Calculated properties

La3Pt2O7 in I4/mmm by MACE-MPA-0 (machine-learned potential) → atomic volume 14.2 Å3/atom
RuPt2NiAl4 in Cmmm, -2% biaxial strain in the (010) plane by DFT-PBEsol → near-Fermi-level density of states (DOS, window half-width ≈ 0.2 eV) 0.282 states/eV per atom, elastic strain energy 7.021 meV atom⁻¹, mean biaxial stress (tension positive) -4.428 GPa
ordered Al0.75Ga0.25P0.25As0.75 in Cm by DFT-PBEsol (remark: doubtful) → electron effective mass m* 0.33 m_e
ordered Ba0.5Sr0.5AgP in P-3m1 by MS-PBEl (remark: doubtful: the gap is so narrow that the bands may be inverted) → mh* (harmonic average over directions) 0.093 m_e
Ca2LuPt7P3 in I-4m2 by hybrid DFT (HSE06) → atomic volume 17.3 Å3/atom
VMnCoPt in Pmmm by DFT (LDA) → near-Fermi-level density of states (DOS, window half-width ≈ 0.2 eV) 0.652 states/eV per atom, average Fermi velocity 3.940 10⁵ m/s, spin polarisation in the vicinity of the Fermi level -8.55 %, largest local magnetic moment (spin contribution) 1.574 μB, magneto-crystalline anisotropy energy per atom (positive values indicate an easy axis) -0.162 meV atom⁻¹, MCA energy density (+ easy axis, − easy plane) -2.216 MJ/m³
B2 TiRu in Pm-3m by r2SCAN-L → near-Fermi-level density of states (DOS, window half-width ≈ 0.2 eV) 0.259 states/eV per atom, average Fermi velocity 6.538 10⁵ m/s
TaNb10 in C2/m by DFT-PBEsol → atomic volume 17.5 Å3/atom
C9H7N5 in P-1, at 4.5 GPa by DD-r2SCANH → theoretical Eg (direct) 5.703 eV
Cs4CrTe4 in I-42m by MACE-MPA-0+D3(BJ) (machine-learned potential) → stiffness matrix element C44 5.76 GPa, Poisson's ratio (Voigt–Reuss–Hill average) 0.274, polycrystalline longitudinal sound velocity 2.400 km/s, speed of sound (shear waves, polycrystal) 1.339 km/s, elastic-constant Debye temperature TD 122.6 K
ordered W0.5Mo0.5IrCo2 in Amm2 by DFT (r2SCAN) (remark: doubtful) → atomic volume 12.7 Å3/atom
La2Si2O7 in C2/m by SevenNet-l3i5+D3(BJ) (machine-learned potential) (remark: without LO-TO splitting) → highest-frequency Γ mode without LO–TO splitting 1014 cm-1